Simulation summary

formula  space group  functional  E_surf [J/m^2]
Gd2 O2 Te1 (103)  I4/mmm, tetragonal  r2SCAN  0.78